Nd2PdAu2 in C2/m, monoclinic, (20-1) surface by r2SCAN → surface formation energy 1.00 J m⁻²
CeRuB2 in Pnma, orthorhombic by r2SCAN → mean atomic volume 12.8 Å³/atom
TlAgO2 in R-3m, rhombohedral by HSE06 → computed energy band gap 0.26 eV
NaBaCoH6 in F-43m, cubic by r2SCAN → magnetization M 0.00 μB per atom
SrPbTi2O6 in I4mm, tetragonal by r2SCAN → magnetization M 0.00 μB per atom
KSrCeSbO6 in F-43m by r2SCAN → density ρ 5.46 g cm⁻³, decomposition energy (negative if stable) 24 meV atom⁻¹, cohesive energy of the solid 5.26 eV/atom
BiMnO(AsO4) in P-1, triclinic by r2SCAN+U → shear modulus G 31 GPa, Young's modulus E 81 GPa
Sc3CuGa2 in P-3m1, trigonal, (01-11) surface by r2SCAN → E_vac − E_F 3.43 eV
Ti2Ni in Fd-3m by r2SCAN (remark: the magnetic order is undecided) → magnetization M 0.09 μB per atom
Sc4FeAl3 in P4/mmm, tetragonal by r2SCAN (remark: the magnetic order is undecided) → magnetization M 0.12 μB per atom
NdRuBr in P-3m1 by vdW-DF-cx → density ρ 6.56 g cm⁻³, decomposition energy (negative if stable) 51 meV atom⁻¹, density of states at the Fermi level 0.71 per eV per atom
Hf2Ni in I4/mcm, tetragonal, (312) surface, spin-unpolarized by r2SCAN → surface formation energy 2.07 J m⁻²
Li2VF5 in C2/c, monoclinic by r2SCAN+U → shear modulus G 30 GPa, Young's modulus E 77 GPa
CdMnTe2 in R3m, rhombohedral, (01-15) surface by r2SCAN (remark: may be polar) → surface formation energy 0.43 J m⁻²
Ba3NiRuIrO9 in P-3m1, trigonal by r2SCAN → density ρ 7.44 g cm⁻³, decomposition energy (negative if stable) 12 meV atom⁻¹, cohesive energy of the solid 5.29 eV/atom, density of states at the Fermi level 0.33 per eV per atom
perovskite HoVO3 by r2SCAN+DMFT at 600 K, paramagnetic (remark: 4f moments left out) → largest single-axis instantaneous local moment from dynamical mean-field theory 2.11 μB, maximum single-axis long-lived local moment of the paramagnetic phase from DMFT 1.91 μB